{"formula": "PbCdGeO5", "sg": "C2/c", "xc": "r²SCAN", "Pb 6s orbital occupancy per atom": 0.9, "mean energy of the filled lead 6s states measured from the valence band edge [eV]": -6.87, "Pb 6p orbital occupancy per atom": 0.9, "mean energy of the filled lead 6p states measured from the valence band edge [eV]": -3.33, "Cd 4d orbital occupancy per atom": 9.9, "mean energy of the filled cadmium 4d states measured from the valence band edge [eV]": -6.11}
{"formula": "Ba10CuZn4W5O30", "sg": "P-1", "xc": "r²SCAN+U", "minimum tungsten–oxygen bond distance d_min [angstrom]": 1.89, "minimum copper–oxygen bond distance d_min [angstrom]": 2.02, "minimum zinc–oxygen bond distance d_min [angstrom]": 2.08, "minimum barium–oxygen bond distance d_min [angstrom]": 2.82}